Calculated properties

Formula, System, Method, Remark, Result
(CH3)3CNH2 on Cl/Ir(111) at an Cl precoverage of 6.8 atoms/nm², 1.03 nm² cell, rev-vdW-DF2, -, closest N(ads)–Ir(surf) contact 2.15 Å; maximum C-C bond length within the adsorbate 1.54 Å; carbon–nitrogen bond length in the adsorbate 1.51 Å
a single Zr adatom at a B step (with a triangular microfacet) of Hf(0001), -, DFT (PBEsol), -, nearest-neighbor Hf distance at the step foot 2.75 Å; absolute Hirshfeld spin magnetic moment at the base of the step 0.00 μB
rutile GeO2 (P42/mnm) with W/(W+Ge) = 4.17% (1.5×10²¹ cm⁻³), "periodic array of neutral dopants, at the undoped r2SCAN lattice, site symmetry mmm, no spin-orbit coupling", DFT (r2SCAN), "not checked against measurements; another form is close in energy, and other methods may prefer it; dopant states pin the Fermi level, so the carrier count is an estimate", average energy of the lowest majority-spin W d-like level in the conduction band referenced to the VBM 2.79 eV; lower edge of the lowest majority-spin W d band in the conduction band relative to the VBM 2.76 eV; top of the lowest majority-spin W d level in the conduction band above the valence band edge 2.84 eV; occupation of the lowest conduction-band W d level in the majority spin channel 94 %; fraction on W of the lowest W d level in the majority-spin conduction band 69 %
2H-MoS2 (space group P63/mmc) with Se replacing 1% of the S atoms (3.7×10²⁰ cm⁻³), "bulk layered crystal, periodic array of neutral dopants, at the undoped r2SCAN+rVV10 lattice, no spin-orbit coupling", TASK on r2SCAN+rVV10 geometries, not checked against measurements, energy of the conduction valley at K relative to the valley between Γ and K (undoped host) -0.072 eV; change on doping in the energy of the conduction valley at K relative to the valley between Γ and K 0.009 eV